LaDy5Al6O18 (Pmc21) by r2SCAN meta-GGA -> cell volume per atom 10.3 Å3/atom
CsHf4Ti2Si10Te2 (P-4m2) by r2SCAN+rVV10 -> E_f -0.68 eV per atom
Cs4PdTe2Br2 (Cmmm) by r2SCAN+rVV10 -> modulus of rigidity 8 GPa, tensile modulus 22 GPa
CuFeS2 (Pmc21), (010) surface, slab: large by the study of adsorption in HSE06+D4 (starting from r2SCAN's structures) -> CO adsorption energy (HSE06+D4) -0.61 eV
In2O3 (C2/m) by r2SCAN meta-GGA -> net magnetic moment μ 0.00 Bohr magnetons per atom
CrO(PO4) (Pnma) by HSE06 hybrid DFT -> calculated bandgap energy 3.22 eV
Th2Co14B (P42/mnm) by r2SCAN meta-GGA -> modulus of rigidity 69 GPa, tensile modulus 182 GPa
SrPb2TeSe2 (P-3m1), (01-12) surface by r2SCAN+rVV10 -> IP 4.58 eV
CdZn15 (P-6m2), face: (0 0 1) by r2SCAN+rVV10 -> area fraction of {0001} facets in the Wulff shape 41 %
Cu3PS4 (P-43m) by r2SCAN meta-GGA -> K0 88 GPa
AuVO4 (C2/c) by r2SCAN+U -> cell volume per atom 15.4 Å3/atom
CdCON2H4Cl2 (P-1) by r2SCAN+rVV10 -> net magnetic moment μ 0.00 Bohr magnetons per atom
Pt3Te2 (R32) by r2SCAN meta-GGA -> net magnetic moment μ 0.00 Bohr magnetons per atom
Ba2PdSn (Pmmn), (001) surface, another cut by r2SCAN meta-GGA -> surface energy per unit area 0.44 J/m²
Li2PbTeO6 (Pnn2) by r2SCAN+rVV10 -> volumetric mass density 6.48 g/cc, E_hull (compound itself excluded from the hull) -6 meV atom⁻¹, cohesive energy per atom 4.10 eV per atom
Cs2RbAl2AsSe3 (Pmn21) by r2SCAN+rVV10 -> K0 23 GPa
LaTa3O9 (Pnma) by r2SCAN meta-GGA -> net magnetic moment μ 0.00 Bohr magnetons per atom
ScTi2Ni4Pd5 (P4/mmm) by r2SCAN meta-GGA -> cell volume per atom 13.6 Å3/atom
RaBa3SrO(O2)4 (I4mm) by G₀W₀@r2SCAN -> calculated direct–fundamental quasiparticle gap difference (G₀W₀, electron–hole interaction neglected) 0.00 eV
Co5Ni (P-62m) by r2SCAN meta-GGA -> K0 229 GPa
CaSc4O6 (C2/m) by r2SCAN meta-GGA -> net magnetic moment μ 0.00 Bohr magnetons per atom
NiRuSi2 (P21), dilute As impurity by r2SCAN meta-GGA -> As solution energy E_sol 0.79 eV, dissolution energy of arsenic at saturation 1.06 eV, As impurity relaxation volume Ω_rel 3.1 Å3, heat of solution at saturation minus that from the element 0.27 eV
Ba2Y2O5 (Ima2) by r2SCAN meta-GGA -> K0 90 GPa
Ba21P4S14 (C2/m) by r2SCAN+rVV10 -> volumetric mass density 4.01 g/cc, E_hull (compound itself excluded from the hull) 41 meV atom⁻¹, cohesive energy per atom 4.72 eV per atom, N(EF) 0.09 per eV per atom
Sr2Ag3AsO6 (C2/m) by HSE06 hybrid DFT -> E_f -1.42 eV per atom
Mg21Ti6O26 (Fm-3m) by r2SCAN meta-GGA -> net magnetic moment μ 0.00 Bohr magnetons per atom
Mn3B4 (Immm) by r2SCAN meta-GGA -> E_f -0.39 eV per atom [observed: formation enthalpy -0.35 eV/atom (orthorhombic, 298 K)]
NbW2SeS4Cl (R3m) by r2SCAN+rVV10 -> E_f -1.04 eV per atom
Nb5Si2S4 (I4/mcm) by r2SCAN meta-GGA -> E_f -0.81 eV per atom
Zn2SnSiAs4 (I-4) by r2SCAN+rVV10 -> volumetric mass density 5.20 g/cc, E_hull (compound itself excluded from the hull) 7 meV atom⁻¹, cohesive energy per atom 3.24 eV per atom
Hf2Pt2Cu2InAl (P-4m2), (112) surface by r2SCAN meta-GGA -> surface energy per unit area 1.64 J/m²
CaCeHfPN5 (Fmmm) by r2SCAN meta-GGA -> K0 186 GPa